Computed values

With harmonic transition-state theory on optB88-vdW//rev-vdW-DF2, we obtain for the reaction HCOOH* → HCOO* + H* on Ru(10-15) precovered with 2.4 Me-amd per nm² (1.69 nm² cell, Me-amd: N,N'-dimethylacetamidinate) (remark: the same calculation in rev-vdW-DF2 missed its lab check on clean surfaces' barriers; any barrier to entering the layer is left out) a log10 of the reactive sticking coefficient at 300 °C, neglecting site blocking by the layer of 0.0.